| formula | symmetry | system | theory | remark | result |
|---|---|---|---|---|---|
| Au3Sn3BiSb2 | P1 | - | MACE-MPA-0 (machine-learned potential) | - | bulk modulus 52 GPa |
| Ba6ZrS8 | Fm-3m | neutral Ba vacancy (V_Ba), 30 atoms/cell | r2SCAN | - | calculated widest gap near the Fermi level 2.375 eV; calculated gap between filled and empty levels 0.000 eV |
| Ba5Zn6 | P-6m2 | - | r2SCAN | - | volume 31.0 Å³ per atom |
| Ta5NbW6 | Immm | - | PET-MAD-S 1.6 (machine-learned potential) | - | shear modulus (Hill average) 57.98 GPa; Young's modulus (Hill average) 157.1 GPa; Poisson's ratio (Hill average) 0.355; longitudinal speed of sound in a polycrystal 3.868 km/s; transverse speed of sound in a polycrystal 1.834 km/s; elastic Debye temperature 239.6 K |
| Sc3Au2Cu | P4/mmm | - | r²SCAN+SOC | doubtful: it includes the strain energy of another functional's geometry | formation energy -0.70 eV per atom |
| Ru4Ir5 | I4/mmm | (100) surface, 8.1 Å film | HSE06 | - | calculated band gap 0.00 eV |
| IrCo2Ni(11-20) | P-6m2 | thickness t = 3.9 Å | HSE06 | doubtful: it includes the strain energy of another functional's geometry | surface energy 2.03 J/m² |
| Cr4Rh4Ni5(1 1 0) | I4/m | thickness t = 13.0 Å | r2SCAN | - | work function 4.23 eV |
| Co2Pt3Ni4 | C2/m | Mn substituting for Pt (Mn_Pt) (next to 3 Co, 7 Ni and 2 Pt), 1/12 substitution | r2SCAN | - | substitution energy -0.30 eV |
| Pd3AuSn2Sb6 | R-3 | - | r2SCAN | - | density of states within about 0.4 eV of the Fermi level 0.421 states/eV per atom |
| MgYRh(0 0 1) | Pnma | thickness t = 12.7 Å | optB88-vdW | - | density of states within about 0.2 eV of the Fermi level 0.529 states/eV per atom |
| VWRu6 | P-6m2 | neutral W-on-Ru antisite (W_Ru) (site 2 of 2), 24 atoms/cell | r2SCAN | - | mean outward shift of the defect site's first shell of neighbours 0.037 Å; largest shift of a host atom 0.251 Å |
| MoSi2-type Ti2Pd | I4/mmm | As substituting for Pd (As_Pd), 1/9 substitution | r2SCAN | - | density of states within about 0.4 eV of the Fermi level 0.740 states/eV per atom |
| Co2PtNi4 | Imm2 | - | EAM (force field) | - | lowest optical phonon at the zone centre (negative if imaginary) 61.11 cm⁻¹ |
| Zr2PtAu3 | P4mm | Hf substituting for Zr (next to 6 Au and 4 Pt), 1 in 8 | WC | doubtful: it includes the strain energy of another functional's geometry | substitution energy -0.04 eV |
| Ba2InGa3Ge4 | P-4m2 | - | SOGGA | - | density of states within about 0.4 eV of the Fermi level 0.385 states/eV per atom |
| Y2TaNbSe8 | C2 | - | PBEsol | - | density of states within about 0.4 eV of the Fermi level 0.147 states/eV per atom; energy of mixing from YNbSe4 and YTaSe4 in the C2/c structure -0.193 meV/atom |
| RbInPo | P2_1/m | - | r2SCAN | - | volume 42.1 Å³ per atom |
| Mo4GaTe4S4 | I-4m2 | - | r2SCAN | - | density of states within about 0.4 eV of the Fermi level 0.516 states/eV per atom; spin polarisation near the Fermi level -23.19 %; largest spin moment on one atom 0.218 μB |
| AgCuAl3 | I4mm | - | SevenNet-0 (machine-learned potential) | - | formation energy -0.11 eV per atom |
| In5SnSb2AsTe | P1 | - | PBEsol | - | energy of mixing from In5SnSb3Te and In5SnAs3Te in the P1 structure 2.277 meV/atom |
| Hf2TaSi2 | - | (100)-oriented film, thickness ≈ 14 Å, indices referred to the ordered cell, Nb substituted for the outermost Hf | LDA | - | work function 4.51 eV |
| Sr2HfBiO6(0 1 0) | P2_1/c | thickness t = 8.9 Å | WC | doubtful: it includes the strain energy of another functional's geometry | surface energy 0.99 J/m² |
| CdZn3S2Te2 | Pm | neutral S vacancy (V_S) (next to 2 Cd and 2 Zn), 32-atom cell, μi = μi(pure element) | r2SCAN | - | formation energy 3.06 eV |